According to r2SCAN0, monoclinic cerium zirconium oxide (Ce₃ZrO₈) (C2/c) (+3.6% biaxial strain in the (010) plane) has a calculated band gap of 4.3 eV.